Simulation summary

crystal, symmetry, case, theory, remark, result
amorphous In-Ga-Zn oxide (In:Ga:Zn = 2:1:3), -, metal atom (of those within 4 Å) whose 1s level changes most at interstitial H (charge +1), HSE06 ΔSCF on r²SCAN geometries, not checked against measurements; a learned potential made the glass, scatter (1σ) of the core-level In 3d binding-energy shift (over 4 sites where that is In) 0.49 eV
monoclinic HfO2, "P21/c, no. 14", "barium substituting for hafnium (Ba_Hf), net spin 1 μB at charge -1 and 0 μB at charge -2", DD-r²SCAN, one charge is never the lowest (negative U); such values missed their lab check, vertical emission energy if radiative (electron capture at charge -1) 2.88 eV; vertical photoionization energy (electron release from charge -2) 5.87 eV